Calculated properties

Calculations on SiGe (F-43m) with 6.25% of the Si atoms replaced by V (1.5×10²¹ cm⁻³) (ordered alloy, periodic array of neutral dopants, at the undoped r2SCAN lattice, no spin-orbit coupling) with r²SCAN (remark: the same calculation in HSE06 missed its lab check) yield an optical effective mass (undoped host with as many holes in rigid bands) of 0.347 m_e and a unscreened plasma energy (undoped host with as many holes in rigid bands) of 2.41 eV.